First-principles data

Formula; Case; Theory; Remark; Adsorbate binding energy E_b (more negative = stronger binding) [eV]
GaMe3 adsorbed on α-cristobalite SiO2(101) with 2.4 OSiMe3 and 2.4 OH per nm²; molecular adsorption, coverage 0.61 nm⁻²; CCSD(T)-corrected RPA+rSE//r²SCAN+rVV10; "not checked against measurements; distant slab atoms move, so it may depend on the cell's size; one of several forms of this termination"; -0.61
(benzene)(1,3-cyclohexadiene)ruthenium adsorbed on Si(100)-(2×1), with one OH and one H on each dimer, and every OH on the same side of the row; coverage 0.85 per nm², intact; ωB97M-V//r²SCAN+rVV10; not checked against measurements; -0.93